DFT results

PBE0 predicts that ordered In0.5Ga0.5As (space group Aem2) (-1.5% [001] uniaxial strain) has a calculated Eg^dir of 1.444 eV. As measured, unstrained In0.5Ga0.5As (alloy, F-43m) has a band gap of 0.75 eV.

GW (G0W0@LDA) gives wurtzite GaAs (space group P63mc) a calculated Eg^dir of 0.957 eV. Measurements on GaAs (F-43m) find a band gap of 1.43 eV (bulk).

vdW-DF gives Mg1 O6 Zn5 (space group P3m1) (under biaxial strain of -0.8% in the (10-10) plane) a calculated Eg^dir of 1.379 eV.

mBJ predicts that ordered Hf0.5Zr0.5O2 (space group P-4m2) has a calculated Eg^dir of 5.566 eV.

PW91 gives Bi1 K1 Te2 (space group R-3m) (in the unit cell of TlBiTe2) a calculated Eg^dir of 1.278 eV.

PBE predicts that Co1 Cr1 O3 (space group R3c) (remark: not the ground state) has a calculated Eg^dir of 0.448 eV.

r2SCAN predicts that Cd3 Se2 Te2 Zn1 (space group Amm2) (uniaxial strain ∥ [001]: -3.6%, transverse dimensions constant) has a calculated Eg^dir of 1.025 eV.

rev-vdW-DF2 predicts that Br4 Pb1 Sn1 (space group R-3m) has a calculated Eg^dir of 2.130 eV.

HSE06 gives Ba2 O6 Sn1 Ti1 (space group P4/mmm) a calculated Eg^dir of 3.424 eV.

PBE gives ordered AlAs0.8Sb0.2 (space group R3m) (uniaxial strain ∥ [0001]: +1.6%, transverse dimensions constant) a calculated Eg^dir of 0.779 eV.

HSE06@PBE predicts that Ga3P2As (space group P3m1) (+1.6% biaxial strain in the (0001) plane, other dimensions held) has a calculated Eg^dir of 1.851 eV.

HSE06@PBE predicts that Al5 As7 Ga2 (space group C2) (C2-ordered, unlike-pair fraction 52%) has a calculated Eg^dir of 2.266 eV.